DFT results

At the SevenNet-l3i5 (machine-learned potential) level, BiSnNi (R-3m) shows an E_f of -0.09 eV per atom.